DFT results

According to r2SCAN, Sc$_{2}$Pt$_{11}$Bi$_{4}$ [Amm2] has a ΔE$_{f}$ of -0.63 eV per atom.

At the r2SCAN level, MgHfGe$_{3}$O$_{9}$ [R$\bar{3}$] shows a ΔE$_{f}$ of -2.42 eV per atom.

According to r2SCAN, V$_{3}$Au [P4/nmm] has a ΔE$_{f}$ of -0.08 eV per atom.

According to r2SCAN, HfTi$_{4}$N$_{5}$ [P6$_{3}$/mmc] has a ΔE$_{f}$ of -1.91 eV per atom.

At the r2SCAN level, LiAlSi$_{2}$N$_{4}$ [Pc] shows a ΔE$_{f}$ of -1.40 eV per atom.

According to r2SCAN+rVV10, AgBiSe2 [Pnma] has a ΔE$_{f}$ of -0.29 eV per atom. Experiment gives AgBiSe2 (P-3m1) a formation enthalpy of -94.1 kJ/mol (298 K, EMF).

At the r2SCANh level, Mg$_{11}$BeSnSi$_{11}$As$_{24}$ [P1] shows a ΔE$_{f}$ of -0.41 eV per atom.

According to r2SCAN+rVV10, UO$_{2}$(SO$_{4}$) [P$\bar{1}$] has a ΔE$_{f}$ of -2.36 eV per atom. Experiment gives UO2(SO4) (phase not stated) a formation enthalpy of -1845.1 kJ/mol, or -2.3904 eV/atom (298.15 K).

According to r2SCAN+rVV10, Cs$_{2}$MgSe$_{2}$ [Ibam] has a ΔE$_{f}$ of -1.50 eV per atom.

At the r2SCAN level, TiRu$_{2}$Al$_{2}$ [I4/mmm] shows a ΔE$_{f}$ of -0.83 eV per atom.

At the r2SCAN level, HfBeC [P6$_{3}$/mmc] shows a ΔE$_{f}$ of -0.60 eV per atom.

At the r2SCAN+rVV10 level, Co2ZnGa4Ge [Cmm2] shows a ΔE$_{f}$ of -0.13 eV per atom.